Computed values

When a lone Ru adatom on Ta(110) with Ru substituting for one in four surface-layer atoms is calculated with RPBE (remark: not checked against measurements; the added element's arrangement is assumed), the E_a for hopping along the fast-diffusion direction is 0.745 eV and the exchange diffusion barrier with a surface atom is 0.796 eV. When an isolated Cu adatom on W(110) whose top layer contains Ti at a fraction of 1/4 is calculated with GGA-PBEsol (remark: not checked against measurements; the added element's arrangement is assumed), the E_a for hopping along the fast-diffusion direction is 0.526 eV. We ran HSE06//r²SCAN+rVV10 on a single Cu adatom on Si(111), with one Cl on each top Si atom (remark: the same calculation in r2SCAN+rVV10 missed its lab check on barriers; the program warned about an electronic state; may depend on the cell and k-mesh) and found that its E_a for hopping along the fast-diffusion direction is 0.154 eV. When a Cu adatom on Rh(111) is calculated with r²SCAN+rVV10 (remark: this method missed its lab check on barriers; the slab's magnetism may be an artefact), the E_a for hopping along the fast-diffusion direction is 0.120 eV. We ran r²SCAN+rVV10 on a lone O ad-atom directly on GaN(10-10), with no layer in between (remark: this method missed its lab check on barriers; the search for paths was incomplete; the program warned about an electronic state) and found that its E_a for hopping along the fast-diffusion direction is 1.082 eV. We ran r²SCAN+rVV10 on an individual Cu adatom on Ir(111) in the presence of 0.25 ML of coadsorbed Cl (remark: not checked against measurements; the adatom is metastable, as it's lower once it enters or rearranges the surface; it may sink or react before it hops; it has partly or wholly broken a bond of the surface; the slab's magnetism may be an artefact; the added element's arrangement is assumed) and found that its E_a for hopping along the fast-diffusion direction is 0.518 eV. When an individual Mo adatom on Cu(100) in the presence of 0.25 ML of coadsorbed S is calculated with GGA-PBEsol (remark: not checked against measurements; the adatom is metastable, as it's lower once it enters or rearranges the surface; functionals disagree on its spin; the added element's arrangement is assumed), the E_a for hopping along the fast-diffusion direction is 0.863 eV. When a single iridium adatom on bare WC(0001) ending in W is calculated with rev-vdW-DF2 (remark: the same calculation in r2SCAN+rVV10 missed its lab check on barriers), the E_a for hopping along the fast-diffusion direction is 0.817 eV. We ran rev-vdW-DF2 on a single Ge adatom on bare Ge(100), with buckled dimers (p(2×2)) (remark: the same calculation in r2SCAN+rVV10 missed its lab check on barriers) and found that its E_a for hopping along the fast-diffusion direction is 0.503 eV and its hopping diffusion barrier E_hop along the next-easiest direction after the easiest is 0.811 eV. We ran RPBE on an isolated Mo adatom on Ru(0001) whose top layer contains Ge at a fraction of 1/4 (remark: not checked against measurements; the added element's arrangement is assumed) and found that its E_a for hopping along the fast-diffusion direction is 0.567 eV and its exchange diffusion barrier with a surface atom is 0.908 eV. When a single N adatom on bare AlN(10-10) is calculated with r²SCAN+rVV10 (remark: this method missed its lab check on barriers; assumes that the spin changes freely along the path), the E_a for hopping along the fast-diffusion direction is 1.651 eV. When a single Ag atom adsorbed on monolayer MoS2 is calculated with r²SCAN+rVV10 (remark: this method missed its lab check on barriers), the E_a for hopping along the fast-diffusion direction is 0.071 eV. When a single Mo atom adsorbed on monolayer WSe2 is calculated with rev-vdW-DF2 (remark: the same calculation in r2SCAN+rVV10 missed its lab check on barriers), the E_a for hopping along the fast-diffusion direction is 0.109 eV. We ran RPBE on a single Pt adatom on Pt(110)-(1×2), with missing rows (remark: the same calculation in r2SCAN+rVV10 missed its lab check on barriers) and found that its E_a for hopping along the fast-diffusion direction is 0.852 eV and its hopping diffusion barrier E_hop along the next-easiest direction after the easiest is 1.162 eV. We ran GGA-PBEsol on a single Co adatom on Mo(110) with Al in a quarter of its top layer (remark: not checked against measurements; functionals disagree on its spin; the added element's arrangement is assumed) and found that its E_a for hopping along the fast-diffusion direction is 0.813 eV. We ran r²SCAN+rVV10 on an O adatom on Ti(0001) (remark: this method missed its lab check on barriers) and found that its E_a for hopping along the fast-diffusion direction is 0.645 eV. We ran rev-vdW-DF2 on a single Cu adatom on TiN(111) with 1 ML of O occupying the sites of the next N layer (remark: the same calculation in r2SCAN+rVV10 missed its lab check on barriers; an idealized termination) and found that its E_a for hopping along the fast-diffusion direction is 0.102 eV. When a single Cu adatom on bare MgO(100) is calculated with HSE06//r²SCAN+rVV10 (remark: the same calculation in r2SCAN+rVV10 missed its lab check on barriers), the E_a for hopping along the fast-diffusion direction is 0.480 eV. We ran r²SCAN+rVV10 on a single B atom adsorbed on the bare Ta-terminated θ-TaN(0001) surface (remark: this method missed its lab check on barriers; the program warned about an electronic state; the slab's magnetism may be an artefact) and found that its E_a for hopping along the fast-diffusion direction is 0.779 eV. When a single Cu adatom on bare monoclinic HfO2(-111) is calculated with rev-vdW-DF2 (remark: the same calculation in r2SCAN+rVV10 missed its lab check on barriers), the E_a for hopping along the fast-diffusion direction is 0.565 eV. When an isolated Al adatom on Al(111) with in-surface Zn at a concentration of 1/4 ML is calculated with RPBE (remark: not checked against measurements; a lower route may have been missed; the added element's arrangement is assumed), the E_a for hopping along the fast-diffusion direction is 0.164 eV and the exchange diffusion barrier with a surface atom is 0.213 eV. When a single Ru adatom on one layer of pseudomorphic Cu on Co(0001) is calculated with r²SCAN+rVV10 (remark: not checked against measurements; the added element's arrangement is assumed), the E_a for hopping along the fast-diffusion direction is 0.024 eV. We ran HSE06//r²SCAN+rVV10 on one copper atom adsorbed on a 1T-phase SnS2 monolayer (remark: the same calculation in r2SCAN+rVV10 missed its lab check on barriers; may depend on the cell and k-mesh) and found that its E_a for hopping along the fast-diffusion direction is 0.644 eV. We ran HSE06//r²SCAN+rVV10 on a single W atom adsorbed on monolayer MoTe2 (remark: the same calculation in r2SCAN+rVV10 missed its lab check on barriers; the adatom is metastable, as it's lower once it enters or rearranges the surface; it may sink or react before it hops) and found that its E_a for hopping along the fast-diffusion direction is 0.309 eV.